DFT (PBEsol) run on Cd3S2Se (Immm), neutral Cd vacancy (site 2 of 2), 30-atom cell, from the pure elements finished: ΔE_f = 2.3 eV
MS0 run on Zr2MoO6 (C2/m, monoclinic) finished: calculated VBM–CBM gap = 0.0 eV
WC run on Cd4Zn4S7Se (P3m1), In substituting for Zn (site 3 of 4), 1 in 12 (remark: doubtful: the moment doesn't fit the electron count, so bands are partly filled on this k-mesh) finished: calculated max. energy gap near E_F = 0.976 eV, calculated E_LUMO − E_HOMO = 0.000 eV
DFT (PBEsol) run on SnAu, (110) thin film, about 15 Å thick, with Al for the outermost Sn (remark: doubtful) finished: WF = 4.7 eV
DFT (PBEsol) run on ScZr2Au6 (C2/m), (010) surface, 15.3 Å film finished: WF = 4.5 eV
hybrid DFT (HSE06) run on Ag5Cu, (010) thin film, about 8 Å thick ({11-20} on the underlying hexagonal axes), with Cd for the outermost Ag finished: average DOS within approximately ±0.2 eV of the Fermi level = 0.255 states/eV per atom
DFT (PBEsol) run on InMnF3 (Ama2, orthorhombic), (0 1 0) face, 13.5 Å film (remark: not the ground state) finished: average nearest-neighbour interatomic distance = 2.089 Å, extent of the slab's atomic coordinates along the surface normal = 11.03 Å, closest atom–atom distance = 1.960 Å
r2SCAN+rVV10 run on PdNb2Se6 (C2/m, monoclinic) finished: lattice parameter along the a axis = 12.60 Å, b lattice parameter = 3.386 Å, unit-cell edge length c = 10.47 Å, crystallographic density D_x = 6.365 g/cm3, average nearest-neighbour interatomic distance = 2.528 Å, β (conventional cell) = 116.5 °
HSEsol run on FeCoPt (I4mm, tetragonal), (1 1 0) face, 3.8 Å film (remark: doubtful: the cells may be in different spin or electronic states, so their differences needn't come from the stated change) finished: average DOS within approximately ±0.2 eV of the Fermi level = 0.347 states/eV per atom, spin polarisation of the electronic states near the Fermi level = -18.50 %, max. atomic spin moment m_s = 3.593 Bohr magnetons
hybrid DFT (HSE06) run on Y6As5Bi (C2/m), (010) surface, 18.6 Å film finished: WF = 3.8 eV
MS-PBEl run on Hf3Zr2Ge3 (P63/mcm, hexagonal) finished: average DOS within approximately ±0.4 eV of the Fermi level = 0.492 states/eV per atom
DFT (PBEsol) run on Fe2In3GaSe8 (C2, monoclinic) finished: volume = 26 Å³/atom
r2SCAN-L run on TiMoSi4 (C2/m), (100) surface, 13.5 Å film finished: WF = 4.5 eV
DFT (r2SCAN) run on Ta2NbIn2Se6 (R32, rhombohedral), (10-11) face, 15.2 Å film finished: WF = 4.3 eV
DFT (PBEsol) run on TiVS2 (P-31m, trigonal) finished: ΔE_f = -1.3 eV/atom
DFT (LDA) run on Rb3TaSe2Po2 (Fmm2, orthorhombic) (remark: without LO-TO splitting) finished: top zone-centre optical mode = 284 cm-1
MS1 run on NiAs-type TiSe, iridium incorporated on the titanium sublattice, 1 in 18 (remark: doubtful: the cells may differ in a second way, such as a distortion that only some of them made, so their differences needn't come from the stated change) finished: average DOS within approximately ±0.4 eV of the Fermi level = 0.688 states/eV per atom
mBEEF run on V6Ga2CN (C2/m, monoclinic) finished: average DOS within approximately ±0.4 eV of the Fermi level = 0.686 states/eV per atom
DFT (PBEsol) run on ZrAu2, (100) film, about 7 Å thick finished: lattice parameter along the a axis = 3.542 Å, b lattice parameter = 8.733 Å, average nearest-neighbour interatomic distance = 2.795 Å, thickness excluding van der Waals radii = 5.161 Å
hybrid DFT (HSE06) run on Mo5RuPtAl (Pmm2, orthorhombic), neutral missing ruthenium atom, 32-atom cell finished: average DOS within approximately ±0.4 eV of the Fermi level = 0.473 states/eV per atom
PET-MAD-S 1.6 (machine-learned potential) run on CsKCd2P2 (P-3m1, trigonal) finished: min. optical phonon freq. at Γ (imag. as negative) = 47.22 cm-1
hybrid DFT (HSE06) run on SrAl4O7 (C2/c, monoclinic), scandium incorporated on the aluminum sublattice (site 2 of 2), 1 in 8 finished: lattice parameter along the a axis = 13.24 Å, b lattice parameter = 9.128 Å, unit-cell edge length c = 5.590 Å, ⟨d_NN⟩ (dopant site, 4-fold coordination) = 1.950 Å, ΔV/V (per-atom volumes) = 3.259 %
DFT (PBEsol) run on MgHf2Ni2, (100) thin film, about 7 Å thick (on the ordered crystal's own axes), with Sc for the outermost Hf finished: average nearest-neighbour interatomic distance = 2.554 Å, thickness excluding van der Waals radii = 5.840 Å, first-neighbor distance from a substitutional site to the film's host atoms = 2.536 Å
DFT (r2SCAN) run on Nb4Ir3Rh (Pmmm, orthorhombic), neutral missing iridium atom (next to 4 Ir and 8 Nb), 32-atom cell finished: average outward displacement of the defect's nearest neighbors = -0.015 Å, maximum displacement of a host atom from its unrelaxed position = 0.074 Å